Simulation summary

Calculations on rhombohedral Al5Y9S21 (#146) with r²SCAN yield an electron band mass of 1.90 m₀. Calculations on Ca3SiO4Cl2 (P21/c) with r²SCAN yield an elastic stiffness C46 of -2.1 GPa. Calculations on triclinic CoTiP2O8 (#2) with r²SCAN+U yield a magnetic moment of 0.00 μB per atom. Calculations on tetragonal OsRb2O2Br4 (#139) with r²SCAN+rVV10 yield an in-plane electron effective mass m*ab of 0.63 m₀ and an electron effective mass along the c axis of 41 m₀. Calculations on hexagonal In3AgPt2Y3 (#189) with r²SCAN yield a ΔEf of -0.94 eV/atom. With r²SCAN, we obtain for La3GaC (C2/m) a magnetization of 0.044 T and a spin polarization of the density of states at the Fermi level of 6 %. Calculations on MnTaO4 (P2/c) with HSE06 yield a theoretical Eg^dir of 2.26 eV and a theoretical electronic band gap Eg with SOC included of 2.26 eV. With r²SCAN, we obtain for rhombohedral IrCr2N (#160) a V/N of 11.1 Å³ per atom.